Calculated properties

Task: estimate the GAM result for Y6Pd2LiHg3 (I4mm).
Answer: formation energy per atom -0.3 eV atom⁻¹